Calculated properties

1. NiCuAl2 (Cm), (010) surface, 8.7 Å film: DFT-PBE γ_surf 1.7 J/m^2
2. AuCrS2 (R-3m, No. 166), (11-20) surface, d_slab = 5.3 Å: PET-OMat-S (machine-learned potential) γ_surf 0.7 J/m^2
3. tetragonal SiS2, (110) surface, d_slab = 12.0 Å: PBE+D3(BJ) (remark: doubtful: it includes the strain energy of another functional's geometry) γ_surf 0.8 J/m^2
4. B1 HfN, (001) surface, d_slab = 13.5 Å: DFT-PBEsol γ_surf 1.7 J/m^2
5. Li2TaSbO6 (R-3, No. 148), (11-20) surface, d_slab = 10.4 Å: PW91 (remark: doubtful: it includes the strain energy of another functional's geometry) γ_surf 1.2 J/m^2
6. InGa2P2As (Cm, No. 8), (010) surface, d_slab = 4.0 Å: vdW-DF (remark: doubtful: it includes the strain energy of another functional's geometry) γ_surf 0.5 J/m^2
7. CaBGeP (P4/nmm, No. 129), (100) surface, d_slab = 6.0 Å: DFT-PBEsol γ_surf 0.8 J/m^2
8. PtPd2 (I4/mmm), (001) surface, 11.9 Å film: PW91 (remark: doubtful: it includes the strain energy of another functional's geometry) γ_surf 1.5 J/m^2
9. BaPbS2 (R-3m), (11-20) surface, 4.3 Å film: DFT-PBEsol γ_surf 0.4 J/m^2
10. InScO3 (C2/m, No. 12), (100) surface, d_slab = 5.8 Å: DFT-PBE γ_surf 0.8 J/m^2
11. NaY2ScS4 (C2/m, No. 12), (010) surface, d_slab = 3.9 Å: DFT-r2SCAN (remark: doubtful: it includes the strain energy of another functional's geometry) γ_surf 0.9 J/m^2
12. Ti3CN2 (C2/m, No. 12), (100) surface, d_slab = 13.5 Å: DFT-r2SCAN γ_surf 3.5 J/m^2
13. FeCoNi (Imm2, No. 44), (010) surface, d_slab = 7.0 Å: PET-OMat-S (machine-learned potential) γ_surf 2.5 J/m^2
14. Ag3In2BiO6 (C2/m), (010) surface, 15.3 Å film: PBEsol+D3(BJ) (remark: doubtful: it includes the strain energy of another functional's geometry) γ_surf 1.3 J/m^2
15. PbSiC2 (R3m, No. 160), (11-20) surface, d_slab = 10.2 Å: DFT-PBEsol γ_surf 1.4 J/m^2
16. C54 TiSi2, (010) surface, d_slab = 6.2 Å: revPBE (remark: doubtful: it includes the strain energy of another functional's geometry) γ_surf 1.7 J/m^2